{"formula": "Y2LuScO6", "sg": "P-6m2", "xc": "PBEsol", "lowest optical phonon at the zone centre (negative if imaginary) [cm⁻¹]": 69.99}
{"formula": "Ba2Ag", "sg": "Pnma", "xc": "HSE06", "theoretical band gap [eV]": 0.00}
{"formula": "Lu2Si2O7", "sg": "C2/m", "case": "Ru substituting for Si, 1 in 6", "xc": "HSE06", "lattice constant a [Å]": 6.729, "lattice constant b [Å]": 8.935, "lattice constant c [Å]": 4.819, "mean distance from the doped site to its 4 nearest neighbours [Å]": 1.862, "change in volume per atom [%]": 2.156}
{"formula": "MnPt3Ni8", "sg": "P2/m", "xc": "r2SCAN", "density of states within about 0.4 eV of the Fermi level [states/eV per atom]": 0.964, "spin polarisation near the Fermi level [%]": -60.65, "largest spin moment on one atom [μB]": 3.814}
{"formula": "TaIrCoAl", "sg": "R3m", "case": "cadmium at the aluminum position, 1/8 substitution", "xc": "r2SCAN", "remark": "doubtful", "net spin moment of the cell [μB]": 0.259, "largest spin moment on one atom [μB]": 1.678}
{"formula": "Rh2CuAl", "sg": "P4/mmm", "case": "neutral aluminum-on-rhodium antisite defect, 32-atom supercell", "xc": "r2SCAN", "mean outward shift of the defect site's first shell of neighbours [Å]": 0.054, "largest shift of a host atom [Å]": 0.136}
{"formula": "K3Na3Bi2(11-20) slab", "sg": "P3m1", "case": "film 14.1 angstroms in thickness", "xc": "r2SCAN", "surface energy [J/m2]": 0.31}
{"formula": "Mn2ZnC", "sg": "P63/mmc", "case": "N substituting for C, 25% N", "xc": "PBEsol", "density of states within about 0.4 eV of the Fermi level [states/eV per atom]": 0.649, "spin polarisation near the Fermi level [%]": -2.94, "net spin moment of the cell [μB]": 14.93, "largest spin moment on one atom [μB]": 1.849}
{"formula": "NaCuZrS3", "sg": "Cmcm", "case": "Ag substituting for Cu, 1 in 6", "xc": "r2SCAN", "substitution energy [eV]": 1.01}
{"formula": "Ti3IrO(110) slab", "sg": "Cmcm", "case": "film 11.4 angstroms in thickness", "xc": "EV93", "remark": "doubtful: the cells may differ in a second way, such as a distortion that only some of them made, so their differences needn't come from the stated change", "work function [eV]": 3.07}
{"formula": "Ni3Pt5Pd6Al2", "sg": "C2", "xc": "r2SCAN", "spin polarisation near the Fermi level [%]": -39.23, "largest spin moment on one atom [μB]": 0.912, "energy of mixing from Pt4Pd3Al and Ni4Pd3Al in the I4/mmm structure [meV/atom]": -24.90}
{"formula": "Gd2AgZn(110) slab", "sg": "P4/mmm", "case": "film 10.1 angstroms in thickness", "xc": "SevenNet-l3i5 (machine-learned potential)", "surface energy [J/m2]": 0.64}
{"formula": "W2Ru5Co", "sg": "Amm2", "case": "Mo substituting for W (site 1 of 2), 1 in 8", "xc": "r2SCAN", "density of states within about 0.4 eV of the Fermi level [states/eV per atom]": 0.877}
{"formula": "KAg3Te2", "sg": "C2/m", "case": "(100) surface, 15.7 Å film", "xc": "HSE06", "theoretical smallest direct gap [eV]": 1.046}
{"formula": "GdCuO2", "sg": "P63/mmc", "xc": "PBEsol", "largest spin moment on one atom [μB]": 6.776}
{"formula": "PaCl4(001) slab", "sg": "I41/amd", "case": "film 9.4 angstroms in thickness", "xc": "r2SCAN", "ionization energy [eV]": 5.01}